TeI2Br [#12]; optB86b-vdW; density 4.55 g/cm³; energy above competing phases 84 meV/atom
intermetallic La2RuCu [#225]; PBEsol; density 8.32 g/cm³; states at Fermi level 0.69 per eV per atom
LaYON [R3m]; r2SCAN+rVV10; density 6.81 g/cm³; energy above competing phases 40 meV/atom; cohesive energy 6.61 eV/atom; states at Fermi level 0.29 per eV per atom
Sb2I3Cl3 [#146]; r2SCAN+rVV10; density 3.96 g/cm³; cohesive energy 2.42 eV/atom
MgTe (magnesium telluride) [#216]; r2SCAN+rVV10; density 3.78 g/cm³; energy above competing phases -492 meV/atom; cohesive energy 3.19 eV/atom; vs lab value: MgTe (hexagonal, P63mc): density = 3.86 g/cm³; MgTe (phase not stated): cohesive energy = 132 kcal/mol (four-coordinate structure)
AgCuS (silver copper sulfide) [#63]; r2SCAN; density 6.14 g/cm³; energy above competing phases 12 meV/atom; cohesive energy 3.42 eV/atom; vs lab value: density = 6.194 g/cm³ (stromeyerite, X-ray density)
NdAuSb2 (neodymium gold antimonide) [#129]; r2SCAN+rVV10; density 9.66 g/cm³; energy above competing phases 37 meV/atom; states at Fermi level 0.26 per eV per atom
BaOs4P4H [#38], no spin; r2SCAN; density 8.35 g/cm³; cohesive energy 5.49 eV/atom; states at Fermi level 0.377 per eV per atom
YZr2N3 (yttrium zirconium nitride) [#139]; r2SCAN; density 6.77 g/cm³; cohesive energy 6.90 eV/atom; states at Fermi level 0.25 per eV per atom
K3CuMo2O8 (potassium copper molybdenum oxide) [#15]; r2SCAN; density 3.54 g/cm³; energy above competing phases 46 meV/atom; cohesive energy 4.91 eV/atom
rock-salt ThN [Fm-3m]; r2SCAN+rVV10; density 11.93 g/cm³; cohesive energy 7.37 eV/atom; states at Fermi level 0.503 per eV per atom; vs lab value: density = 11.9 g/cm³, cohesive energy = 1426 kJ/mol (heats of formation)
YRu2As2 (yttrium ruthenium arsenide) [#139]; r2SCAN+rVV10; density 8.47 g/cm³; energy above competing phases 76 meV/atom; cohesive energy 5.57 eV/atom; states at Fermi level 0.41 per eV per atom
SrMg2RuH8 [P-3m1]; r2SCAN; density 3.33 g/cm³; energy above competing phases -19 meV/atom; cohesive energy 3.02 eV/atom
Sr2Rh2Ir3B4 (strontium rhodium iridium boride) [#69]; r2SCAN; density 10.54 g/cm³; energy above competing phases -17 meV/atom; cohesive energy 6.17 eV/atom; states at Fermi level 0.29 per eV per atom
CsRh2BiAs [P4/nmm]; r2SCAN; density 7.76 g/cm³; energy above competing phases 26 meV/atom; cohesive energy 3.86 eV/atom; states at Fermi level 0.37 per eV per atom
Cs2AgGeCl5 [Ima2]; r2SCAN; density 3.40 g/cm³; energy above competing phases 38 meV/atom; cohesive energy 3.10 eV/atom
LuTaC2 (lutetium tantalum carbide) [#166]; r2SCAN+rVV10; density 12.77 g/cm³; energy above competing phases -103 meV/atom; cohesive energy 7.88 eV/atom; states at Fermi level 0.13 per eV per atom
AuAlTe2 [Ibam]; r2SCAN+D4; density 6.68 g/cm³; energy above competing phases -3 meV/atom
Lu2O2Te [#164]; r2SCAN; density 9.49 g/cm³; cohesive energy 6.40 eV/atom
CsRbO2 (cesium rubidium oxide) [#59]; r2SCAN; density 4.26 g/cm³; energy above competing phases 5 meV/atom
Zr2TiBeN (zirconium titanium beryllium nitride) [#63]; r2SCAN+rVV10; density 5.68 g/cm³; energy above competing phases 29 meV/atom; cohesive energy 6.04 eV/atom; states at Fermi level 0.58 per eV per atom
SrCa3SnS5 (strontium calcium tin sulfide) [#1]; r2SCAN; density 3.29 g/cm³; cohesive energy 4.64 eV/atom
Pb2Bi2Se5 (lead bismuth selenide) [#164]; r2SCAN+rVV10; density 7.82 g/cm³; energy above competing phases 3 meV/atom; cohesive energy 3.29 eV/atom
intermetallic CaMgIn4Sn2 [#123]; r2SCAN; density 6.21 g/cm³; energy above competing phases 65 meV/atom; cohesive energy 2.70 eV/atom; states at Fermi level 0.41 per eV per atom